Calculated properties

According to transition-state theory on r²SCAN+rVV10, (cyclopentadienyl)trimethoxohafnium adsorbed on a full inhibitor layer of (dimethylamino)trimethylsilane (bound by SiMe3(NMe2) + H* → SiC3H9* + C2H7N; 2.5 per nm²) on amorphous HfO2 with 6.7 OH/nm² (A = 1.19 nm², P = 10 Pa) (remark: not checked against measurements; one patch of a glass that a learned potential made; with estimated vibrations) has a common logarithm of the fraction of sites occupied by the intact molecule at equilibrium at 250 °C, disregarding reactions of -6.7.
At the optB88-vdW//r²SCAN+rVV10 level, tris(cyclopentadienyl)lanthanum adsorbed on a full inhibitor layer of (dimethylamino)trimethylsilane (bound by SiMe3(NMe2) + H* → SiC3H9* + C2H7N; 2.8 per nm²) on amorphous SiO2 with 4.1 OH per nm² (1.45 nm² cell) (remark: not checked against measurements; one patch of a glass that a learned potential made; the slab has a lower form) shows an E_ads of the molecule (negative = bound) of -1.10 eV.
At the r²SCAN+rVV10 level, the reaction Si(OH)(OtBu)3 → C12H27O4Si* + H* (by O-H scission; Si(OH)(OtBu)3 = tris(tert-butoxy)(hydroxy)silane) on bare Cu(111) (1.48 nm² cell) (remark: this method missed its lab check on barriers) shows an energy barrier with respect to the adsorbed state of 0.89 eV and a transition-state energy relative to the separated reactants of -0.41 eV.
According to transition-state theory on r²SCAN+rVV10, triisobutylaluminium adsorbed on a full inhibitor layer of (dimethylamino)trimethylsilane (bound by SiMe3(NMe2) → SiC5H14N* + ½ H2; 2.0 per nm²), less one molecule per cell, on bare W(110) (1.48 nm² cell, gas at 10 Pa) (remark: not checked against measurements; with estimated vibrations) has a common logarithm of the fraction of sites occupied by the intact molecule at equilibrium at 250 °C, disregarding reactions of 0.0.